Calculated properties

According to DFT (r2SCAN), intermetallic Zr3Pd2Zn7 (R-3m) has a plasma frequency of 3.45 eV, a rms Fermi velocity of 3.73 ×10⁵ m/s, a resistivity times mean free path of 16.3 ×10⁻¹⁶ Ω m², a lowest plasma frequency of 3.32 eV, a highest plasma frequency of 3.70 eV and a resistivity times mean free path along best axis of 14.9 ×10⁻¹⁶ Ω m².

At the r2SCAN+rVV10 level, the potassium scandium hafnium selenide K3Sc3HfSe8 (R-3m) shows a field gradient Vzz (K) of -2.02 ×10²¹ V/m², a field gradient's asymmetry (K) of 0.48, a quadrupole coupling size (K) of 2.95 MHz, a highest NQR line (K) of 1.53 MHz, a field gradient Vzz (Sc) of -0.31 ×10²¹ V/m² and a field gradient's asymmetry (Sc) of 0.52.

At the r2SCAN+rVV10 level, C2H9AsN4O4S (P-1) shows an electrons per atom (filled shells, C 2p) of 1.8, a band centre from the valence band top (filled shells, C 2p) of -6.40 eV, an electrons per atom (filled shells, H 1s) of 0.4, a band centre from the valence band top (filled shells, H 1s) of -7.94 eV, an electrons per atom (filled shells, As 4s) of 0.6 and a band centre from the valence band top (filled shells, As 4s) of -9.83 eV.

At the DFT (r2SCAN) level, intermetallic Ti2W2Rh (I4/mmm) shows a volume of 15.4 Å³/atom.

According to r2SCAN+rVV10, C16H14Ag2CuN6 (C2/c) has a site moments (Cu) of 0.67 μB.

According to r2SCAN + SOC, KCaMnCl6 (C2/c) has a magnetic anisotropy constant of 0.25 MJ/m³, a magnetic anisotropy energy of 0.40 meV per magnetic atom and a spin magnetisation of 0.18 T.

According to DFT (r2SCAN), La6Ge2VS14 (P3) has a nearest neighbours (Ge–S) of 2.18 Å, a nearest neighbours (V–S) of 2.57 Å and a nearest neighbours (La–S) of 2.85 Å.

At the DFT (r2SCAN) level, intermetallic La2Cu3AgSn4 (P-4m2) shows a reflectance (450 nm) of 50 %, a reflectance (550 nm) of 53 %, a reflectance (633 nm) of 54 % and a reflectance (650 nm) of 55 %.

At the DFT (r2SCAN) level, the lead tantalum sulfide PbTaS2 (P6_3/mmc) shows a states at the Fermi level per eV per atom of its element (Pb 6s) of 0.061, a states at the Fermi level per eV per atom of its element (Pb 6p) of 0.25, a states at the Fermi level per eV per atom of its element (Ta 5d) of 0.69 and a states at the Fermi level per eV per atom of its element (S 3p) of 0.082.

According to DFT (r2SCAN), the cesium nickel neptunium sulfide CsNiNp2S4 (Cmcm) has a field gradient Vzz (Cs) of 6.11 ×10²¹ V/m², a field gradient's asymmetry (Cs) of 0.90, a quadrupole coupling size (Cs) of 0.506 MHz, a highest NQR line (Cs) of 0.099 MHz, a field gradient Vzz (Ni) of -3.56 ×10²¹ V/m² and a field gradient's asymmetry (Ni) of 0.44.

At the r2SCAN+rVV10 level, SbTe3 (P4/mmm) shows an absorption of a small sphere in water (400 to 700 nm) of 3.4 μm²/μm³ and an absorption of a small sphere in water (700 to 1350 nm) of 0.51 μm²/μm³.

According to r2SCAN+U, CuCoF7 (Imma) has a field gradient Vzz (Cu) of -2.37 ×10²¹ V/m², a field gradient's asymmetry (Cu) of 0.37, a quadrupole coupling size (Cu) of 12.6 MHz, a highest NQR line (Cu) of 6.43 MHz, a field gradient Vzz (Co) of 17.9 ×10²¹ V/m² and a field gradient's asymmetry (Co) of 0.16.